Relaxed structures from a DFT study of these cases:
- an As dangling bond (backed by two Ga and one In) with S in place of the As near the interface of Al2O3 on In0.5Ga0.5As(110)
- an As dangling bond (backed by two Ga and one In) near the interface of Al2O3 on In0.5Ga0.5As(110)

They can include metastable forms and reference structures, such as a clean host or a free molecule. Learned potentials proposed many of the starting structures, and made any amorphous part.

A periodic cell (Al60As53Ga30H3In24O90S), relaxed in r2SCAN:
261
Lattice="11.849 0 0 0 12.4576 0 0.4713 -0.3127 30.4117" pbc="T T T"
As 1.651 4.132 0.142
As 1.623 8.24 0.183
As 7.358 8.269 0.179
As 1.631 12.444 0.308
As 7.809 4.15 0.432
Ga 3.09 6.199 0.486
Ga 9.066 1.908 0.648
Ga 8.893 6.46 0.661
Ga 8.937 10.036 0.726
Ga 2.728 10.305 0.82
As 7.723 12.287 0.799
Ga 2.759 2.103 0.867
H 8.53 12.3 2.082
In 0.224 4.136 2.356
In 0.274 8.226 2.438
In 6.113 4.175 2.504
In 6.057 8.219 2.468
In 0.17 12.367 2.498
As 10.484 2.038 2.631
As 4.453 2.126 2.628
As 4.43 6.174 2.583
As 10.435 6.206 2.56
As 10.446 10.25 2.643
As 4.401 10.264 2.61
In 5.841 12.405 2.699
As 1.691 4.126 4.581
As 7.66 4.113 4.629
Ga 9.035 6.192 4.64
As 1.736 8.225 4.625
As 7.632 8.247 4.588
As 1.727 12.406 4.632
Ga 9 2.026 4.651
Ga 3.063 2.062 4.702
Ga 3.124 6.162 4.665
Ga 3.068 10.313 4.698
Ga 8.994 10.319 4.661
As 7.602 12.407 4.672
In 0.121 -0.043 6.705
As 10.36 2.022 6.723
In 0.109 4.103 6.676
In 6.065 4.102 6.731
As 4.456 6.167 6.739
As 10.361 6.177 6.73
In 6.057 8.241 6.696
In 0.109 8.251 6.682
As 4.461 10.325 6.73
As 10.367 10.337 6.714
In 6.043 -0.041 6.783
As 4.442 2.037 6.765
As 1.708 -0.047 8.795
Ga 3.059 2.041 8.833
Ga 9.009 2.029 8.812
As 1.688 4.107 8.784
As 7.642 4.099 8.835
Ga 3.061 6.18 8.781
Ga 9.008 6.178 8.819
As 1.696 8.258 8.772
As 7.651 8.256 8.785
Ga 3.071 10.329 8.775
Ga 9.012 10.339 8.787
As 7.643 -0.045 8.85
As 4.444 6.175 10.827
As 4.454 10.327 10.813
In 6.021 -0.033 10.923
In 11.975 -0.041 10.891
As 4.422 2.031 10.918
As 10.358 2.03 10.892
In 6.032 4.098 10.922
In 11.97 4.094 10.896
As 10.371 6.174 10.903
In 6.042 8.245 10.859
In 11.972 8.259 10.878
As 10.359 10.338 10.855
Ga 3.116 6.172 12.895
As 1.74 8.25 12.943
Ga 3.13 10.331 12.886
Ga 8.897 10.362 12.853
As 1.741 -0.062 12.971
As 7.569 -0.006 13.028
Ga 3.122 2.023 13.042
Ga 8.961 2.039 12.951
As 1.761 4.099 12.958
As 7.596 4.117 13.043
Ga 8.981 6.175 12.968
As 7.6 8.235 12.964
In 11.813 -0.084 14.908
As 10.417 2.09 14.948
As 10.245 10.305 14.863
As 4.559 10.392 14.889
In 12.037 4.112 15.038
As 4.389 6.141 15.013
As 10.386 6.147 15.022
In 11.897 8.315 14.966
In 5.984 8.216 15.054
As 4.479 2.03 15.195
In 6.082 4.093 15.219
In 6.216 -0.004 15.334
Ga 2.597 6.456 16.697
Ga 2.992 10.302 16.741
As 1.607 -0.086 16.924
Ga 8.922 10.302 16.941
Ga 2.804 2.028 17.03
Ga 8.97 5.967 17.033
Ga 9.43 1.965 17.201
S 7.769 3.98 17.2
As 7.561 8.054 17.17
As 1.354 8.476 17.157
As 1.478 4.245 17.329
As 7.797 0.054 17.464
H 3.941 10.405 18.002
O 3.575 6.639 18.326
O 10.335 9.981 18.28
O 10.689 2.81 18.417
O 9.953 5.538 18.812
O 3.399 1.442 18.893
Al 11.299 4.402 19.038
O 10.453 0.446 19.076
O 4.984 4.054 19.094
Al 10.992 11.328 19.211
Al 2.095 0.136 19.288
Al 3.804 5.276 19.389
Al 3.87 7.841 19.577
Al 7.043 8.434 19.608
O 5.168 9.022 19.573
Al 9.747 9.091 19.719
O 8.053 9.865 19.666
O 0.803 11.165 19.73
Al 11.129 1.801 19.935
O 8.772 7.652 19.87
Al 4.035 2.676 19.98
O 6.273 11.55 20.056
O 1.091 1.367 20.249
O 2.79 4.077 20.221
Al 9.004 6.016 20.236
Al 6.263 4.003 20.324
Al 4.859 10.607 20.328
O 3.206 11.283 20.258
O 5.94 2.286 20.379
O 0.722 5.705 20.411
O 2.311 8.364 20.353
O 7.357 5.375 20.508
O 4.537 6.489 20.509
Al 1.899 10.104 20.544
Al 6.322 0.665 20.738
O 10.936 3.597 20.697
O 11.294 8.529 20.661
O 10.07 10.716 20.766
Al 8.109 11.185 20.757
Al 0.799 7.389 20.897
O 8.048 0.511 21.108
O 6.703 7.931 21.38
Al 1.666 4.611 21.477
Al 5.953 6.296 21.589
O 10.668 1.202 21.696
O 3.548 2.13 21.662
Al 1.851 1.782 21.777
O 5.456 4.476 21.877
O 9.837 5.916 21.853
Al 11.182 9.935 21.972
O 5.255 0.404 22.066
O 4.98 10.172 22.099
Al 9.008 1.396 22.232
Al 10.222 4.181 22.222
O 1.19 9.954 22.155
O 7.761 10.467 22.386
O 1.135 3.198 22.508
Al 6.458 9.237 22.537
O 8.748 3.134 22.598
O 2.63 5.431 22.705
O 0.574 7.075 22.711
O 1.416 0.494 22.945
Al 4.827 1.962 22.982
Al 10.632 7.138 22.993
Al 11.468 0.412 23.053
O 5.208 6.571 23.159
O 10.419 8.866 23.176
Al 4.762 11.597 23.228
Al 4.33 5.01 23.309
O 11.037 11.231 23.294
O 8.939 0.423 23.713
O 11.131 4.374 23.713
Al 1.968 9.65 23.715
O 2.899 8.169 23.817
O 6.456 1.956 23.884
Al 1.969 6.607 23.909
Al 7.957 11.368 23.939
O 4.281 3.406 24.032
O 4.093 0.724 24.147
Al 7.602 3.292 24.101
O 3.207 10.887 24.128
O 6.14 8.72 24.171
O 6.259 11.675 24.186
Al 0.469 2.985 24.294
O 11.188 1.544 24.372
Al 4.535 7.631 24.391
Al 2.349 0.556 24.472
O 6.933 4.748 24.645
O 10.123 6.7 24.616
Al 10.715 10.025 24.593
O 2.066 2.231 24.948
O 3.601 6.015 24.9
O 0.695 9.665 24.908
O 8.861 10.257 24.952
Al 9.511 1.266 25.229
Al 6.009 0.659 25.267
O 8.826 2.909 25.344
Al 11.232 5.326 25.257
O 0.908 6.388 25.384
Al 3.696 2.785 25.569
O 12.089 3.832 25.855
Al 6.555 8.506 25.892
O 2.054 -0.204 26.031
O 7.721 0.462 25.963
Al 3.327 11.023 25.966
O 7.526 7.009 26.067
O 4.822 8.168 26.115
Al 9.277 7.028 26.152
O 5.018 1.799 26.332
Al 6.854 5.307 26.277
O 4.934 11.463 26.305
O 10.773 10.318 26.366
Al 3.783 5.605 26.633
O 2.993 3.982 26.731
O 10.201 5.644 26.76
O 2.523 9.706 26.817
Al 0.655 9.942 26.763
Al 8.983 10.096 26.781
O 10.091 1.408 26.881
O 7.136 9.816 26.919
Al 8.987 3.045 27.149
O 5.375 5.428 27.068
Al 1.183 6.813 27.132
Al 1.323 3.665 27.251
O 9.454 8.367 27.282
O 2.901 6.957 27.425
O 7.736 4.307 27.475
Al 3.74 8.559 27.507
O 12.151 8.272 27.578
Al 7.921 0.337 27.728
Al 5.757 10.73 27.69
Al 1.76 0.317 27.808
O 0.946 1.971 27.814
O 0.744 5.268 27.945
O 0.501 11.454 27.956
O 9.078 11.462 27.978
Al 4.962 1.211 28.081
O 3.394 0.549 28.239
Al 11.089 1.85 28.244
O 6.282 -0.125 28.299
O 8.04 1.989 28.271
O 10.405 3.501 28.313
Al 10.858 5.204 28.35
O 4.74 9.574 28.477
Al 10.668 8.249 28.62
Al 6.951 3.323 28.848
Al 10.727 11.477 28.785
O 5.427 2.575 29.021
O 10.512 6.601 29.352
O 10.701 0.703 29.505
O 10.587 9.808 29.49
H 4.636 5.894 29.755

A periodic cell (Al60As53Ga30H3In24O90S), relaxed in r2SCAN:
261
Lattice="11.849 0 0 0 12.4576 0 0.4713 -0.3127 30.4117" pbc="T T T"
As 1.635 4.117 0.158
As 1.617 8.227 0.195
As 7.36 8.275 0.181
As 1.618 12.421 0.327
As 7.817 4.161 0.44
Ga 3.079 6.18 0.496
Ga 9.073 1.92 0.652
Ga 8.9 6.471 0.667
Ga 8.936 10.05 0.724
As 7.723 12.296 0.802
Ga 2.735 2.082 0.883
Ga 2.717 10.288 0.851
H 8.524 12.308 2.089
In 0.21 4.119 2.373
In 0.266 8.212 2.449
In 6.107 4.154 2.506
In 6.051 8.2 2.469
In 0.157 12.347 2.517
As 4.442 2.106 2.635
As 4.423 6.153 2.59
As 10.428 6.193 2.573
As 4.393 10.242 2.638
As 10.472 2.021 2.652
As 10.432 10.232 2.653
In 5.832 12.386 2.703
As 1.677 4.095 4.596
As 7.644 4.079 4.64
Ga 9.017 6.16 4.648
As 1.727 8.195 4.637
As 7.612 8.214 4.6
Ga 3.05 2.031 4.712
Ga 8.984 1.992 4.675
Ga 3.113 6.13 4.674
Ga 3.056 10.283 4.729
Ga 8.976 10.286 4.67
As 1.713 12.375 4.651
As 7.585 12.373 4.685
In 6.049 4.055 6.745
In 11.937 4.057 6.689
As 10.342 6.133 6.738
In 6.035 8.197 6.71
In 11.94 8.207 6.686
As 10.345 10.292 6.724
In 11.949 12.368 6.722
As 4.42 1.993 6.779
As 10.338 1.976 6.756
As 4.437 6.119 6.751
As 4.439 10.281 6.772
In 6.022 12.373 6.796
Ga 3.028 1.983 8.841
As 1.655 4.047 8.803
Ga 3.038 6.116 8.792
Ga 8.986 6.121 8.825
As 1.675 8.197 8.778
As 7.627 8.199 8.799
Ga 3.045 10.271 8.823
Ga 8.986 10.283 8.796
As 1.679 12.352 8.818
Ga 8.987 1.97 8.854
As 7.621 4.04 8.854
As 7.616 12.356 8.87
As 4.425 6.098 10.832
In 5.985 -0.102 10.935
In 11.947 -0.109 10.917
As 4.388 1.962 10.921
In 6.008 4.014 10.941
In 11.933 4.019 10.917
As 10.336 6.103 10.911
In 6.015 8.174 10.873
In 11.936 8.192 10.868
As 4.424 10.253 10.877
As 10.327 10.273 10.864
As 10.317 1.953 10.959
Ga 3.084 6.095 12.889
As 1.706 8.169 12.928
Ga 8.86 10.285 12.861
Ga 8.921 1.931 13.044
As 1.723 4.025 12.979
Ga 8.91 6.056 12.952
As 7.57 8.151 12.976
Ga 3.109 10.243 12.97
As 1.746 12.32 12.979
As 7.508 -0.108 13.059
Ga 3.103 1.963 13.052
As 7.536 4.005 13.083
In 11.757 8.145 14.845
As 10.236 10.233 14.844
In 11.856 12.268 14.925
As 10.282 5.996 14.994
As 4.345 6.084 15.002
As 10.416 1.956 15.051
In 11.994 4.013 15.065
In 5.976 8.134 15.081
As 4.477 10.266 15.056
As 4.475 1.983 15.193
In 6.057 4.074 15.301
In 6.158 -0.083 15.369
Ga 2.53 6.344 16.663
Ga 2.745 9.941 16.775
Ga 8.924 10.234 16.921
Ga 2.822 1.955 17.026
Ga 8.906 5.916 17.047
As 1.671 12.226 16.966
As 1.053 8.202 17.099
As 7.571 8.037 17.184
S 7.658 4.016 17.27
As 1.466 4.15 17.332
Ga 9.669 1.596 17.391
As 7.786 -0.057 17.466
H 3.484 9.512 18.206
O 3.528 6.676 18.251
O 10.366 10.002 18.267
O 10.699 2.83 18.479
O 9.942 5.538 18.819
O 3.418 1.473 18.9
O 10.55 0.495 18.954
O 4.95 4.124 19.054
Al 11.311 4.44 19.062
Al 11.042 11.344 19.179
Al 2.138 0.159 19.306
Al 3.804 5.379 19.384
Al 3.87 8.006 19.374
Al 7.075 8.483 19.618
O 5.269 9.109 19.576
Al 9.775 9.136 19.718
O 8.092 9.91 19.678
O 0.83 11.207 19.767
O 8.806 7.697 19.859
Al 11.187 1.847 19.961
Al 4.035 2.755 19.958
O 6.31 11.615 20.075
Al 6.268 4.079 20.237
O 2.79 4.154 20.211
Al 9.008 6.061 20.233
O 3.263 11.297 20.215
O 1.126 1.397 20.258
O 5.953 2.357 20.341
O 2.309 8.397 20.309
O 0.702 5.748 20.389
O 4.564 6.644 20.398
Al 4.921 10.648 20.375
O 7.356 5.444 20.489
Al 1.943 10.128 20.539
Al 6.347 0.744 20.726
O 10.991 3.635 20.732
O 11.311 8.589 20.66
O 10.112 10.8 20.74
Al 8.124 11.246 20.747
Al 0.816 7.437 20.866
O 8.081 0.584 21.078
O 6.752 7.984 21.39
Al 1.656 4.664 21.463
Al 5.928 6.378 21.528
O 3.577 2.189 21.644
O 10.687 1.207 21.657
Al 1.888 1.833 21.781
O 5.417 4.561 21.794
O 9.847 5.968 21.85
Al 11.216 9.996 21.957
O 5.289 0.465 22.061
O 5.017 10.226 22.129
Al 9.036 1.449 22.222
Al 10.244 4.244 22.227
O 1.228 10.004 22.15
O 7.791 10.531 22.383
O 1.164 3.242 22.508
Al 6.503 9.282 22.546
O 8.786 3.182 22.597
O 2.629 5.486 22.684
O 0.591 7.125 22.691
O 1.448 0.539 22.939
Al 11.501 0.458 23.038
Al 4.853 2.022 22.967
Al 10.651 7.196 22.981
O 5.2 6.633 23.114
O 10.443 8.926 23.162
Al 4.795 11.662 23.237
Al 4.334 5.066 23.26
O 11.066 11.282 23.288
O 8.964 0.479 23.702
O 11.163 4.433 23.707
Al 1.993 9.705 23.713
O 2.919 8.226 23.816
O 6.484 2.019 23.875
Al 1.984 6.665 23.894
Al 7.985 11.425 23.939
O 4.307 3.467 24.008
O 4.12 0.785 24.134
Al 7.637 3.349 24.095
O 3.225 10.952 24.127
O 6.176 8.755 24.172
O 6.289 11.738 24.191
O 11.208 1.602 24.342
Al 0.497 3.038 24.285
Al 4.557 7.676 24.374
Al 2.379 0.598 24.468
O 6.969 4.805 24.632
O 10.15 6.758 24.61
Al 10.74 10.074 24.585
O 2.092 2.277 24.936
O 3.62 6.065 24.879
O 0.719 9.717 24.904
O 8.887 10.312 24.947
Al 9.541 1.32 25.22
Al 6.046 0.729 25.259
O 8.856 2.961 25.339
Al 11.26 5.38 25.251
O 0.932 6.44 25.378
Al 3.722 2.841 25.548
O 12.114 3.879 25.847
Al 6.576 8.543 25.893
O 2.079 -0.152 26.031
O 7.752 0.52 25.956
Al 3.345 11.067 25.967
O 7.552 7.051 26.071
Al 9.302 7.074 26.148
O 4.842 8.209 26.103
O 5.035 1.846 26.321
Al 6.88 5.351 26.269
O 4.95 11.503 26.303
O 10.795 10.357 26.361
Al 3.804 5.654 26.611
O 3.014 4.03 26.716
O 10.229 5.691 26.753
O 2.542 9.749 26.815
Al 0.674 9.983 26.761
Al 9.007 10.138 26.777
O 10.125 1.458 26.87
O 7.16 9.859 26.913
O 5.395 5.471 27.049
Al 9.014 3.091 27.144
Al 1.207 6.857 27.129
Al 1.346 3.708 27.242
O 9.476 8.411 27.282
O 2.925 7.001 27.417
O 7.758 4.348 27.47
Al 3.764 8.601 27.495
O 12.173 8.314 27.579
Al 7.943 0.38 27.722
Al 5.778 10.771 27.684
Al 1.78 0.362 27.801
O 0.967 2.014 27.809
O 0.771 5.31 27.942
O 0.519 11.499 27.951
O 9.101 11.506 27.972
Al 4.976 1.253 28.073
Al 11.11 1.894 28.246
O 6.303 -0.081 28.288
O 3.409 0.591 28.254
O 8.071 2.03 28.264
O 10.427 3.546 28.311
Al 10.884 5.247 28.345
O 4.767 9.607 28.468
Al 10.689 8.286 28.622
Al 6.975 3.359 28.841
Al 10.747 11.515 28.788
O 5.45 2.618 29.003
O 10.528 6.637 29.351
O 10.714 0.744 29.504
O 10.598 9.845 29.492
H 4.621 5.874 29.76

A periodic cell (Al60As53Ga30H3In24O90S, charge +1, net moment 1 μB), relaxed in r2SCAN:
261
Lattice="11.849 0 0 0 12.4576 0 0.4713 -0.3127 30.4117" pbc="T T T"
As 1.616 4.109 0.159
As 1.6 8.219 0.198
As 7.346 8.275 0.179
As 1.597 12.41 0.33
As 7.808 4.163 0.442
Ga 3.061 6.171 0.498
Ga 9.061 1.923 0.654
Ga 8.887 6.476 0.67
Ga 8.921 10.053 0.723
As 7.71 12.298 0.801
Ga 2.71 2.07 0.887
Ga 2.696 10.28 0.86
H 8.509 12.309 2.088
In 0.189 4.109 2.372
In 0.249 8.202 2.45
In 6.09 4.142 2.5
In 6.034 8.187 2.464
In 0.135 12.336 2.518
As 4.423 2.094 2.635
As 4.406 6.14 2.592
As 10.411 6.185 2.579
As 4.377 10.229 2.643
As 10.454 2.011 2.661
As 10.414 10.221 2.657
In 5.813 12.374 2.695
As 1.659 4.075 4.596
As 7.624 4.058 4.641
Ga 8.996 6.14 4.648
As 1.711 8.175 4.638
As 7.593 8.193 4.601
Ga 3.03 2.011 4.709
Ga 8.963 1.972 4.678
Ga 3.095 6.109 4.673
Ga 3.037 10.264 4.728
Ga 8.955 10.265 4.667
As 1.695 12.355 4.652
As 7.566 12.353 4.683
In 6.029 4.027 6.74
In 11.916 4.029 6.684
As 10.322 6.104 6.741
In 6.014 8.168 6.704
In 11.92 8.178 6.679
As 10.326 10.262 6.725
In 11.929 12.339 6.716
As 10.32 1.947 6.764
As 4.402 1.966 6.779
As 4.418 6.09 6.756
As 4.421 10.253 6.774
In 6.001 12.345 6.786
Ga 3.007 1.948 8.833
As 1.634 4.01 8.804
Ga 3.016 6.079 8.79
Ga 8.963 6.085 8.821
As 1.655 8.16 8.775
As 7.605 8.162 8.8
Ga 3.023 10.234 8.815
Ga 8.967 10.243 8.788
As 1.66 12.317 8.817
Ga 8.965 1.932 8.856
As 7.602 4.002 8.856
As 7.6 12.317 8.864
As 4.404 6.049 10.838
As 4.369 1.919 10.92
In 5.988 3.97 10.934
In 11.912 3.979 10.912
As 10.313 6.058 10.913
In 5.992 8.127 10.867
In 11.918 8.14 10.858
As 4.401 10.206 10.876
As 10.314 10.227 10.86
In 5.96 12.31 10.913
In 11.93 12.304 10.909
As 10.301 1.907 10.974
Ga 8.845 10.23 12.843
Ga 3.085 6.028 12.902
As 1.695 8.098 12.919
Ga 3.07 10.181 12.949
Ga 3.075 1.923 13.034
Ga 8.889 1.895 13.039
As 1.69 3.972 12.988
Ga 8.902 6.014 12.954
As 7.556 8.105 12.972
As 1.725 12.273 12.98
As 7.491 12.3 13.047
As 7.522 3.966 13.086
In 11.771 8.073 14.844
As 10.253 10.172 14.81
In 11.856 12.218 14.941
As 10.268 5.942 15.006
As 4.367 6.016 15.02
As 4.411 10.153 15.05
As 10.386 1.891 15.074
In 11.985 3.971 15.093
In 5.986 8.069 15.081
As 4.436 1.962 15.194
In 5.984 12.284 15.25
In 6.091 3.994 15.322
Ga 2.553 6.332 16.669
Ga 2.696 9.922 16.797
Ga 8.977 10.064 16.884
Ga 2.803 1.966 17.042
As 1.652 12.223 16.986
As 7.883 -0.146 17.141
Ga 8.953 5.843 17.093
As 1.034 8.16 17.114
As 7.569 7.946 17.206
S 7.759 3.868 17.316
As 1.478 4.157 17.34
Ga 9.676 1.77 17.441
H 3.47 9.515 18.208
O 3.547 6.697 18.251
O 10.381 10.033 18.259
O 10.78 2.899 18.507
O 3.418 1.498 18.9
O 9.963 5.565 18.85
O 10.485 0.558 18.966
O 4.974 4.152 19.057
Al 11.374 4.519 19.143
Al 11.038 11.405 19.156
Al 2.142 0.183 19.321
Al 3.832 5.41 19.394
Al 3.883 8.037 19.371
O 5.286 9.149 19.549
Al 7.087 8.519 19.622
O 8.097 9.962 19.639
Al 9.795 9.174 19.72
O 0.816 11.245 19.782
O 8.821 7.743 19.876
Al 11.194 1.889 19.991
Al 4.045 2.781 19.958
O 6.32 11.697 19.967
O 2.805 4.187 20.21
O 3.264 11.318 20.19
O 1.128 1.424 20.265
O 5.965 2.379 20.341
Al 6.282 4.102 20.256
Al 9.013 6.103 20.253
O 2.311 8.416 20.297
Al 4.945 10.704 20.332
O 0.691 5.749 20.372
O 4.578 6.684 20.4
O 7.364 5.477 20.481
Al 1.942 10.149 20.531
O 11.331 8.622 20.644
Al 6.354 0.771 20.742
O 10.114 10.827 20.73
O 10.987 3.66 20.769
Al 8.163 11.267 20.755
Al 0.82 7.454 20.856
O 8.092 0.604 21.071
O 6.759 8.017 21.383
Al 1.673 4.682 21.474
Al 5.936 6.41 21.531
O 3.584 2.21 21.64
O 10.689 1.225 21.665
Al 1.896 1.855 21.793
O 5.428 4.591 21.794
O 9.847 5.994 21.864
O 5.282 0.47 22.048
Al 11.233 10.023 21.952
O 1.242 10.024 22.147
O 5.038 10.263 22.083
Al 9.037 1.469 22.23
Al 10.229 4.268 22.255
O 7.796 10.559 22.372
O 1.175 3.267 22.515
Al 6.503 9.313 22.54
O 8.774 3.2 22.605
O 2.648 5.512 22.679
O 0.597 7.128 22.674
O 1.45 0.56 22.943
Al 11.504 0.478 23.048
Al 4.851 2.03 22.976
Al 10.661 7.215 22.992
O 5.214 6.657 23.117
O 10.455 8.945 23.145
Al 4.789 11.669 23.227
Al 4.352 5.087 23.274
O 11.071 11.3 23.28
O 8.969 0.493 23.702
O 11.163 4.453 23.722
Al 2.001 9.718 23.713
O 2.923 8.236 23.808
O 6.478 2.017 23.872
Al 1.993 6.678 23.896
Al 7.985 11.445 23.948
O 4.308 3.481 24.006
O 4.114 0.789 24.123
Al 7.619 3.354 24.108
O 3.247 10.946 24.124
O 6.171 8.788 24.163
O 6.285 11.742 24.175
O 11.209 1.623 24.349
Al 0.498 3.06 24.299
Al 4.561 7.698 24.374
Al 2.376 0.628 24.475
O 6.945 4.811 24.637
O 10.162 6.785 24.619
Al 10.742 10.088 24.578
O 2.096 2.303 24.941
O 3.631 6.079 24.88
O 0.722 9.73 24.896
O 8.888 10.318 24.937
Al 9.537 1.334 25.226
Al 6.024 0.71 25.276
O 8.847 2.973 25.342
Al 11.266 5.402 25.265
O 0.94 6.459 25.379
Al 3.725 2.87 25.556
O 7.748 0.514 25.949
O 12.118 3.9 25.859
Al 6.581 8.567 25.885
O 2.084 -0.139 26.025
Al 3.356 11.087 25.963
O 7.555 7.072 26.057
O 4.846 8.232 26.097
Al 9.304 7.096 26.155
O 5.026 1.86 26.32
Al 6.878 5.372 26.272
O 10.797 10.374 26.35
O 4.963 11.545 26.293
Al 3.807 5.676 26.618
O 3.016 4.054 26.723
O 10.229 5.71 26.759
O 2.546 9.771 26.807
Al 0.675 10.001 26.757
Al 9.012 10.157 26.774
O 10.121 1.474 26.874
O 7.162 9.883 26.905
Al 9.013 3.112 27.148
O 5.398 5.5 27.058
Al 1.209 6.879 27.134
Al 1.349 3.727 27.258
O 9.476 8.432 27.288
O 2.928 7.025 27.416
O 7.759 4.372 27.471
Al 3.768 8.623 27.489
O 12.173 8.335 27.578
Al 7.947 0.396 27.72
Al 5.785 10.796 27.68
Al 1.778 0.375 27.8
O 0.966 2.027 27.809
O 0.771 5.333 27.948
O 0.515 11.515 27.948
O 9.105 11.522 27.971
Al 4.971 1.271 28.077
O 6.305 -0.059 28.288
O 3.408 0.597 28.258
Al 11.108 1.91 28.25
O 8.062 2.049 28.255
O 10.427 3.563 28.314
Al 10.884 5.266 28.352
O 4.766 9.637 28.455
Al 10.691 8.303 28.628
Al 6.968 3.378 28.837
Al 10.747 11.531 28.796
O 5.442 2.641 28.998
O 10.524 6.654 29.357
O 10.708 0.761 29.51
O 10.595 9.861 29.5
H 4.602 5.864 29.762
